Simulation summary

| formula | case | theory | remark | E_onset(with defect) − E_onset(without defect) for the same atom's O K-edge absorption [eV] | O K-edge NEXAFS centroid shift referenced to the same atom without the defect [eV] |
|---|---|---|---|---|---|
| amorphous InGaZnO4 generated with a cooling rate of 270 K/ps | O atom (neighbours Ga at 1.86 Å (which has 5 O), Zn at 1.94 Å (4 O), In at 2.13 Å (5 O); 2.62 Å from the defect) at an O vacancy (charge 0; the missing O was bonded to 2 Ga and 1 Zn; nearest metals Zn at 1.6 Å, Ga at 1.8 Å, Ga at 1.8 Å, Zn at 3.2 Å and In at 3.4 Å) | r2SCAN with half a core hole | such values missed their lab check; a learned potential made the glass | -0.43 | -0.28 |
| amorphous ternary oxide containing indium and zinc in a mole ratio of 1 to 1 | O atom (neighbours In at 2.06 Å (which has 5 O), In at 2.14 Å (5 O), In at 2.19 Å (6 O); 3.16 Å from the defect) at an O vacancy (charge 0; the missing O was bonded to 3 In and 1 Zn; nearest metals In at 2.0 Å, In at 2.4 Å, Zn at 2.6 Å, In at 2.8 Å and Zn at 3.4 Å) | r2SCAN with half a core hole | such values missed their lab check; a learned potential made the glass | -0.72 | 0.29 |
| non-crystalline In–Ga–Zn oxide with [In]:[Ga]:[Zn] = 1:1:2 | O atom (neighbours Zn at 1.92 Å (which has 4 O), In at 2.13 Å (5 O), Ga at 2.16 Å (4 O), In at 2.21 Å (6 O); 2.45 Å from the defect) at an O vacancy (charge 0; the missing O was bonded to 2 Ga and 1 Zn; nearest metals Ga at 1.6 Å, Ga at 1.6 Å, Zn at 2.4 Å, Zn at 3.2 Å and Zn at 3.6 Å) | LAK with a full core hole on r2SCAN geometries | such values missed their lab check; a learned potential made the glass | 0.12 | -0.22 |
| non-crystalline In–Ga–Zn oxide with [In]:[Ga]:[Zn] = 3:1:2 | O atom (neighbours Ga at 1.90 Å (which has 5 O), Zn at 1.91 Å (5 O), In at 2.08 Å (5 O); 2.57 Å from the defect) at an O vacancy (charge +2; the missing O was bonded to 3 In and 1 Zn; nearest metals In at 2.4 Å, In at 2.5 Å, In at 2.6 Å, Zn at 2.8 Å and In at 3.5 Å) | r2SCAN with half a core hole | such values missed their lab check; a learned potential made the glass | -0.64 | -0.30 |
| amorphous ternary oxide containing indium and zinc in a mole ratio of 1 to 3 | O atom (of a hydroxyl; neighbours Zn at 2.16 Å (which has 4 O), In at 2.25 Å (5 O), Zn at 2.26 Å (5 O); H at 0.974 Å; 0.97 Å from the defect) at interstitial H (charge +1; as a hydroxyl; nearest metals Zn at 2.2 Å, Zn at 2.3 Å, In at 2.7 Å, In at 2.8 Å and Zn at 2.9 Å) | LAK with a full core hole on r2SCAN geometries | such values missed their lab check; a learned potential made the glass | 1.89 | 0.69 |
| non-crystalline In–Ga–Zn oxide with [In]:[Ga]:[Zn] = 1:2:1 | O atom (neighbours Ga at 1.85 Å (which has 4 O), Ga at 1.87 Å (4 O), Zn at 1.99 Å (3 O); 2.55 Å from the defect) at an O vacancy (charge 0; the missing O was bonded to 1 In, 2 Ga and 1 Zn; nearest metals In at 1.4 Å, Ga at 1.8 Å, Zn at 2.5 Å, Ga at 2.5 Å and Ga at 3.5 Å) | r2SCAN with a full core hole | such values missed their lab check; a learned potential made the glass | -0.06 | 0.03 |